{"compound": "La5Sn3Cl (lanthanum tin chloride)", "space_group": "P63/mcm, No. 193", "method": "hybrid DFT (HSE06)", "density of states within about 0.4 eV of the Fermi energy [states/eV per atom]": 0.622}
{"compound": "UNi4Zn intermetallic", "space_group": "F-43m, No. 216", "system": "point defect Lu_U, 1 in 4", "method": "r²SCAN-L", "density of states within about 0.4 eV of the Fermi energy [states/eV per atom]": 1.093}
{"compound": "MnGa3 intermetallic", "space_group": "P42/mnm, No. 136", "system": "neutral point defect Va_Ga (2-fold site), 32-atom cell", "method": "DFT (r2SCAN)", "remark": "doubtful", "density of states within about 0.4 eV of the Fermi energy [states/eV per atom]": 0.364, "electron spin polarization in an energy window around E_F [%]": 2.32, "net μ_spin per cell [μ_B]": 4.753, "maximum local spin moment [μ_B]": 1.865}
{"compound": "PbSnTe2 (lead tin telluride)", "space_group": "Pmma, No. 51", "method": "rMS-RPBEl", "density of states within about 0.4 eV of the Fermi energy [states/eV per atom]": 0.180}
{"compound": "V2Rh9Al intermetallic", "space_group": "P4/mmm, No. 123", "system": "neutral point defect Va_V, 48-atom cell", "method": "HISS", "density of states within about 0.4 eV of the Fermi energy [states/eV per atom]": 0.520}
{"compound": "YTa2N4 (yttrium tantalum nitride)", "space_group": "Cmcm, No. 63", "system": "neutral point defect Va_Y, 42-atom cell", "method": "r²SCAN+SOC", "density of states within about 0.4 eV of the Fermi energy [states/eV per atom]": 0.082}
{"compound": "D022 Pd3In", "system": "point defect Sb_Pd (site 2 of 2), 16.7% Sb", "method": "AM05", "density of states within about 0.4 eV of the Fermi energy [states/eV per atom]": 0.407}
{"compound": "Pt4CuAl3 intermetallic", "space_group": "C2/m, No. 12", "method": "hybrid DFT (HSE06)", "density of states within about 0.4 eV of the Fermi energy [states/eV per atom]": 0.177}